Crystal & Symmetry & Functional & Small-sphere absorption in water over the 400–700 nm range [μm²/μm³] & Small-sphere absorption in water over the 700–1350 nm range [μm²/μm³] \\
\hline
NbNi4Zn3 & R-3m & r²SCAN & 12 & 5.0 \\
Ni$_{5}$Sc$_{4}$Y & P4/mmm, no. 123 & r²SCAN & 21 & 8.3 \\
NbTiS$_{4}$ & C2/m, no. 12 & r2SCAN+rVV10 & 18 & 7.0 \\
YbMgGe & Pnma & r²SCAN & 10 & 4.0 \\
Y2Cu2Al & Immm & r²SCAN & 30 & 4.3 \\
YLa$_{3}$Ge$_{2}$C & Immm, no. 71 & r²SCAN & 15 & 5.9 \\
Ga$_{2}$ZnAuY & I$\bar{4}$m2, no. 119 & r²SCAN & 16 & 6.8 \\
ThMgZn4 & P6/mmm & r²SCAN & 15 & 4.7 \\